transition-state theory on optB88-vdW//r²SCAN+rVV10 gives methoxo(methyl)bis(methylcyclopentadienyl)hafnium adsorbed on a full inhibitor layer of ethanol (bound by EtOH + OH* → C2H5O* + H2O; 5.9 per nm²) on a-HfO2 with an OH site density of 6.7 sites/nm² (lateral cell area 1.19 nm², under 10 Pa of gas) (remark: not checked against measurements; one patch of a glass that a learned potential made; with estimated vibrations) a log10(equilibrium coverage) of the molecularly adsorbed species at 250 °C, as a fraction of sites and with reactions neglected of -4.8.

transition-state theory on rev-vdW-DF2//r²SCAN+rVV10 gives tris(cyclopentadienyl)lanthanum adsorbed on a full inhibitor layer of (dimethylamino)trimethylsilane (bound by SiMe3(NMe2) + H* → SiC3H9* + C2H7N; 2.8 per nm²) on a-SiO2 with an OH site density of 4.1 sites/nm² (lateral cell area 1.45 nm², under 10 Pa of gas) (remark: not checked against measurements; one patch of a glass that a learned potential made; the slab has a lower form; with estimated vibrations) a log10(equilibrium coverage) of the molecularly adsorbed species at 250 °C, as a fraction of sites and with reactions neglected of -7.4.

transition-state theory on optB88-vdW//r²SCAN+rVV10 gives (cyclopentadienyl)tris(dimethylamido)hafnium adsorbed on a full inhibitor layer of isopropanol (bound by iPrOH → C3H7O* + ½ H2; 3.4 per nm²) on bare Cu(111) slab (lateral cell area 1.48 nm², under 10 Pa of gas) (remark: not checked against measurements; with estimated vibrations) a log10(equilibrium coverage) of the molecularly adsorbed species at 250 °C, as a fraction of sites and with reactions neglected of -7.8.

transition-state theory on r²SCAN+rVV10 predicts that MoCl5 adsorbed on a full inhibitor layer of isopropanol (bound by iPrOH → C3H7O* + ½ H2; 5.0 per nm²) on bare TiN(100) (1.78 nm² cell, gas at 10 Pa) (remark: not checked against measurements; each molecule is taken to wait as the bound ion; the adsorbed precursor is ionized, so this holds only at about one per cell; with estimated vibrations) has a log10(equilibrium coverage) of the molecularly adsorbed species at 400 °C, as a fraction of sites and with reactions neglected of 0.0.